Calculated properties

formula  space group  method  remark  E_form [eV atom⁻¹]
HfRuN2  P4/mmm  rSCAN  doubtful: it includes the strain energy of another functional's geometry  -0.83
tetragonal Ba3Y2O5F2  #139  LDA  doubtful: it includes the strain energy of another functional's geometry  -3.65
tetragonal ScInN2  #123  GGA-PBE  -  -0.74
rhombohedral NaLiHfMoO6  #146  GGA-PBEsol  -  -2.53
tetragonal Ga2TeSe  #132  PET-MAD-S 1.6 (machine-learned potential)  -  -0.35
orthorhombic TiTa2Si6  #21  GGA-PBEsol  -  -0.63
orthorhombic CsPbSnBr5  #69  LDA  -  -1.50
orthorhombic AuAgIn8  #21  GGA-PBE  -  -0.06